Calculated properties

- K3Hg2Cl2F5 (#139): r²SCAN electrons per atom (filled shells, F 2p) 5.8, band centre from the valence band top (filled shells, F 2p) -2.84 eV
- Pr2H4S (R-3m): r²SCAN electrons per atom (filled shells, Pr 5d) 1.9, band centre from the valence band top (filled shells, Pr 5d) -3.26 eV, electrons per atom (filled shells, H 1s) 1.2, band centre from the valence band top (filled shells, H 1s) -3.24 eV, electrons per atom (filled shells, S 3p) 4.7, band centre from the valence band top (filled shells, S 3p) -2.97 eV
- Ba4AgTlI2 (#10): r2SCAN+rVV10 electrons per atom (filled shells, Ba 5p) 6.0, band centre from the Fermi level (filled shells, Ba 5p) -14.59 eV, electrons per atom (filled shells, Ag 4d) 9.9, band centre from the Fermi level (filled shells, Ag 4d) -4.99 eV, electrons per atom (filled shells, Tl 6s) 1.7, band centre from the Fermi level (filled shells, Tl 6s) -6.24 eV
- Zn6InGa6 (#71): r²SCAN electrons per atom (filled shells, Ga 4s) 1.5, band centre from the Fermi level (filled shells, Ga 4s) -5.82 eV, electrons per atom (filled shells, Ga 4p) 2.5, band centre from the Fermi level (filled shells, Ga 4p) -4.01 eV
- NaTl-type LiZn (Fd-3m): r²SCAN electrons per atom (filled shells, Zn 3d) 10, band centre from the Fermi level (filled shells, Zn 3d) -7.28 eV
- C12H14Cu3I3N4S (#2): r2SCAN+rVV10 electrons per atom (filled shells, Cu 3d) 9.8, band centre from the valence band top (filled shells, Cu 3d) -1.38 eV, electrons per atom (filled shells, C 2p) 2.6, band centre from the valence band top (filled shells, C 2p) -6.45 eV, electrons per atom (filled shells, N 2p) 3.3, band centre from the valence band top (filled shells, N 2p) -5.82 eV
- BiRhSbO6 (#163): r²SCAN electrons per atom (filled shells, Sb 5s) 0.7, band centre from the Fermi level (filled shells, Sb 5s) -8.49 eV, electrons per atom (filled shells, Sb 5p) 1.0, band centre from the Fermi level (filled shells, Sb 5p) -5.59 eV, electrons per atom (filled shells, O 2p) 4.9, band centre from the Fermi level (filled shells, O 2p) -3.69 eV
- Rb6US6 (#148): r2SCAN+rVV10 electrons per atom (filled shells, Rb 4p) 6.0, band centre from the valence band top (filled shells, Rb 4p) -10.52 eV, electrons per atom (filled shells, U 6d) 2.9, electrons per atom (filled shells, U 5f) 2.7, band centre from the valence band top (filled shells, U 5f) -0.89 eV, electrons per atom (filled shells, S 3p) 4.9
- CePt3Be2 (#191): r²SCAN electrons per atom (filled shells, Ce 5d) 2.0, band centre from the Fermi level (filled shells, Ce 5d) -3.37 eV, electrons per atom (filled shells, Ce 4f) 1.2, band centre from the Fermi level (filled shells, Ce 4f) -0.46 eV, electrons per atom (filled shells, Pt 5d) 8.8, band centre from the Fermi level (filled shells, Pt 5d) -4.06 eV
- FeCo6 (#139): r²SCAN electrons per atom (filled shells, Fe 3d) 6.7, band centre from the Fermi level (filled shells, Fe 3d) -3.33 eV, electrons per atom (filled shells, Co 3d) 7.7, band centre from the Fermi level (filled shells, Co 3d) -3.21 eV
- C6H20I4N2O2Pb (P21/c): r2SCAN+rVV10 electrons per atom (filled shells, I 5p) 5.5, band centre from the valence band top (filled shells, I 5p) -1.23 eV
- Ag3SbSe4 (#121): r2SCAN+rVV10 electrons per atom (filled shells, Ag 4d) 9.8, band centre from the Fermi level (filled shells, Ag 4d) -3.54 eV, electrons per atom (filled shells, Sb 5s) 1.5, band centre from the Fermi level (filled shells, Sb 5s) -10.69 eV, electrons per atom (filled shells, Sb 5p) 2.6, electrons per atom (filled shells, Se 4p) 4.7
- C12H8Cl2O9Pb2S2 (#2): r2SCAN+rVV10 electrons per atom (filled shells, Pb 6s) 1.9, band centre from the valence band top (filled shells, Pb 6s) -6.02 eV, electrons per atom (filled shells, Pb 6p) 0.9, band centre from the valence band top (filled shells, Pb 6p) -4.80 eV, electrons per atom (filled shells, H 1s) 0.6, band centre from the valence band top (filled shells, H 1s) -6.45 eV
- C20H13ClO2S (#2): r2SCAN+rVV10 electrons per atom (filled shells, S 3p) 2.7, band centre from the valence band top (filled shells, S 3p) -5.48 eV, electrons per atom (filled shells, Cl 3p) 5.1, band centre from the valence band top (filled shells, Cl 3p) -3.56 eV
- Na3GaB4O9 (#11): r²SCAN electrons per atom (filled shells, Ga 4s) 0.5, band centre from the valence band top (filled shells, Ga 4s) -5.98 eV, electrons per atom (filled shells, Ga 4p) 0.8, band centre from the valence band top (filled shells, Ga 4p) -3.69 eV, electrons per atom (filled shells, B 2p) 1.1, band centre from the valence band top (filled shells, B 2p) -4.83 eV
- CuCoF5 (#71): r2SCAN+U electrons per atom (filled shells, Cu 3d) 9.1, band centre from the valence band top (filled shells, Cu 3d) -2.42 eV, electrons per atom (filled shells, Co 3d) 6.7, band centre from the valence band top (filled shells, Co 3d) -5.08 eV, electrons per atom (filled shells, F 2p) 5.7, band centre from the valence band top (filled shells, F 2p) -2.99 eV